Formula & Symmetry & experimental value & Method & Remark & Formation energy from the elements [eV per atom] \\
\hline
PtNiSi2 & Pmc21 & - & DFT (LDA) & - & -0.67 \\
IrNbSi & #62 & - & DFT (PBEsol) & - & -0.92 \\
InBi$_{4}$SbTe$_{9}$ & #8 & - & r2SCAN+D4 & doubtful: it includes the strain energy of another functional's geometry & -0.25 \\
NiCo$_{2}$Si$_{6}$ & #164 & - & DFT (LDA) & - & -0.60 \\
TiHfLa$_{2}$O$_{7}$ & #74 & - & DFT (PBEsol) & doubtful: it includes the strain energy of another functional's geometry & -3.47 \\
monoclinic cobalt diarsenide & - & formation enthalpy -92.1 kJ/mol & DFT (PBE) & doubtful: it includes the strain energy of another functional's geometry & -0.27 \\
NaLiNb2O6 & R3 & - & DFT (LDA) & doubtful: it includes the strain energy of another functional's geometry & -2.84 \\
Si$_{2}$GeN$_{4}$ & #74 & - & WC & doubtful: it includes the strain energy of another functional's geometry & -0.76 \\
CsRbY2Cd2N4 & P222 & - & DFT (PBE) & doubtful: it includes the strain energy of another functional's geometry & -0.20 \\
ZnCd3O4 & P-43m & - & AM05 & - & -1.18 \\
Sn$_{2}$GeC$_{2}$Si$_{7}$ & #8 & - & DFT (LDA) & doubtful: it includes the strain energy of another functional's geometry & 0.44 \\
In9Ga3Se6TeS5 & P31m & - & PBE+D3(BJ) & - & -0.50 \\
Ta2Nb2AsP3 & Pmm2 & - & DFT (PBEsol) & - & -0.96 \\
AlGaPSb & #156 & - & PET-OMat-S (machine-learned potential) & - & -0.22 \\
Sn$_{2}$Ag$_{2}$Co & #187 & - & PET-OMat-S (machine-learned potential) & - & 0.01 \\
In2GaSb3 & P3m1 & - & PET-OMat-S (machine-learned potential) & - & -0.10 \\
NiFe$_{3}$As$_{2}$ & #31 & - & DFT (r2SCAN) & doubtful: it includes the strain energy of another functional's geometry & 0.03 \\
ordered GeS$_{0.2}$Se$_{0.2}$Te$_{0.6}$ & Cm & - & DFT (LDA) & doubtful: it includes the strain energy of another functional's geometry & -0.12 \\
t-barium tetrafluorostannate & - & - & DFT (LDA) & doubtful: it includes the strain energy of another functional's geometry & -3.29 \\
PbZrSr$_{2}$O$_{6}$ & #225 & - & MACE-MPA-0+D3(BJ) (machine-learned potential) & - & -2.65 \\
orthorhombic ruthenium diboride & - & - & DFT (r2SCAN) & - & -0.31 \\
Pb$_{2}$Au$_{4}$As$_{3}$Sb & #8 & - & DFT (PBE) & - & 0.16 \\
MoHfP$_{2}$ & #44 & - & DFT (PBE) & - & -0.93 \\
pyrite-type platinum diphosphide & - & - & DFT (PBE) & - & -0.72 \\